Computed values

When the (110) surface of Pt3AgGa2 [P4/mmm] (8.1 Å film) is calculated with PBEsol, the surface energy per unit area is 1.31 J m-2.
When the (101) facet of Ni$_2$Cu intermetallic [I4$_1$/amd] (t$_{film}$ = 10.3 Å) is calculated with EAM (force field), the surface energy per unit area is 3.09 J m-2.
When the (110) facet of MnFe$_2$Ni$_3$ intermetallic [Amm2] (t$_{film}$ = 3.7 Å) is calculated with PET-OMat-S (machine-learned potential), the surface energy per unit area is 2.34 J m-2.
We ran HSE06 on the (010) surface of Ta2NbAsP2 [Amm2] (10.0 Å film) (remark: doubtful: it includes the strain energy of another functional's geometry) and found that its surface energy per unit area is 2.80 J m-2.